First-principles data

formula	space group	case	functional	remark	result	lab value
RhPd2Cu5	#139	(100) face, 5.7 Å film	HSE06	-	work function 4.84 eV	-
ordered Mg0.5Zn0.5Se	#8	neutral V_Zn (site 1 of 3), 24-atom cell, from the pure elements	AM05	doubtful: it includes the strain energy of another functional's geometry	formation energy 3.40 eV	-
BaO	P63/mmc	(10-10) surface, 11.7 Å film	PBEsol	-	ionization potential 2.82 eV	BaO (Fm-3m): ionisation energy 5 eV (photoemission threshold)
Hf3PtAl3Ge2	#157	neutral Pt_Hf, 27-atom cell, from the pure elements	PET-OMAD-S (machine-learned potential)	-	formation energy 0.85 eV	-
Cd4Zn2S5Se	#156	Sb_Cd (site 1 of 4), 1 in 12	HSE06	doubtful	net spin moment of the cell 1 μB	-
CaSn2Te3	#164	(11-20) face, 6.7 Å film	PBEsol	-	electron affinity 4.00 eV	-
NbWMo2Si8	#139	neutral V_Si (next to 4 Mo, 5 Si and 1 W), 24-atom cell	SCAN+rVV10	-	density of states within about 0.4 eV of the Fermi level 0.381 states/eV per atom	-
Sc2HfB6	#191	neutral B_i, 27-atom cell	HSE06	-	density of states within about 0.4 eV of the Fermi level 0.147 states/eV per atom	-
Ag3Zn3Al	#176	-	r2SCAN	-	formation energy -0.04 eV/atom	-
Ca2Zn2In	P4/mbm	-	r2SCAN	-	lattice constant a 7.660 Å; lattice constant c 4.142 Å	-
B-Ta2O5	C2/c	Se substituting for Ta, 1 in 12	PBE0	-	theoretical widest gap near the Fermi level 2.535 eV; theoretical gap between filled and empty levels 1.975 eV; net spin moment of the cell 1 μB; largest spin moment on one atom 0.199 μB	undoped Ta2O5 (phase not stated): band gap 4.2 eV (300 K)
InGaZnO4	R3m	Rh substituting for Ga, 1 in 4	PBEsol+U	-	net spin moment of the cell 2 μB; largest spin moment on one atom 1.359 μB	-
Fe2CuAl3	#123	(110) face, 6.1 Å film	r2SCAN	-	surface energy 1.56 J/m2	-
Mg4Zn4S7Se	#156	neutral V_Zn (site 3 of 4), 48-atom cell	PBEsol	doubtful: the moment doesn't fit the electron count, so bands are partly filled on this k-mesh	net spin moment of the cell 1.736 μB; largest spin moment on one atom 0.257 μB	-
Zr4CrZn3	P4/mmm	(110) surface, 4.6 Å film	LDA	doubtful: it includes the strain energy of another functional's geometry	surface energy 2.16 J/m2	-
Ti5Co6Cu	C2/m	neutral Ti vacancy (site 1 of 3), 24-atom cell	HSE06	-	density of states within about 0.4 eV of the Fermi level 0.331 states/eV per atom	-
Nb13Rh3	Amm2	neutral Nb vacancy (site 7 of 7), 32-atom cell	SOGGA	-	density of states within about 0.4 eV of the Fermi level 0.917 states/eV per atom	-
Ca3PdGa3Ge2	#157	-	HSE06	-	density of states within about 0.4 eV of the Fermi level 0.256 states/eV per atom	-
Ca2SnS4	#55	-	PBEsol	-	theoretical widest gap near the Fermi level 0.676 eV; theoretical gap between filled and empty levels 0.676 eV	Ca2SnS4 (orthorhombic): band gap 2.32 eV
SnGeBi4Te8	-	Zr substituting for Bi (site 2 of 2) in a sheet, 1 in 8	HSE06	doubtful	work function 4.12 eV	-
Hf2CrIn	P4/mmm	-	PBEsol	-	elastic constant C13 111.0 GPa; elastic constant C33 142.9 GPa; elastic constant C44 66.13 GPa; Poisson's ratio (Hill average) 0.320; longitudinal speed of sound in a polycrystal 4.129 km/s; transverse speed of sound in a polycrystal 2.125 km/s	-
SnGe4SSe4	R3m	(11-20) surface, 7.9 Å film	HISS	-	electron affinity 3.85 eV	-
PdNiGe	#129	Mn_Ni, 1 in 8	HSE06	-	substitution energy 1.45 eV	-
HfZr2TiN4	#187	(11-20) face, 4.6 Å film	r2SCAN	-	surface energy 2.57 J/m2	-
Ta3Al2C	P4132	Zn substituting for Al, 1 in 8	r2SCAN	-	lattice constant a 7.057 Å; mean distance from the doped site to its 12 nearest neighbours 2.861 Å; change in volume per atom -0.250 %	-
Zr6NO	P-31c	neutral N vacancy, 32-atom cell, from the pure elements	PBEsol	-	formation energy 4.08 eV	-
LiBiF4	#88	(001) face, 11.2 Å film	r2SCAN+D3(BJ)-ATM	-	theoretical smallest direct gap 5.038 eV	-
β-cristobalite silica	#122	Re_Si, 1 in 16	PBEsol	-	net spin moment of the cell 1 μB	-
KCuTe	#194	Cd_Cu, 1 in 8	HSE06	doubtful	net spin moment of the cell 0.000 μB; largest spin moment on one atom 0.000 μB	-
UPS	#129	neutral O_i, 24-atom cell, from the pure elements	LDA	doubtful: it includes the strain energy of another functional's geometry	formation energy -2.01 eV	-
pyrochlore Y2Mo2O7	-	W_Mo, 1 in 8	r2SCAN	-	density of states within about 0.4 eV of the Fermi level 0.227 states/eV per atom; largest spin moment on one atom 1.468 μB	-
HfTiNiSi2	Pmc21	-	HSE06	-	formation energy -0.79 eV/atom	-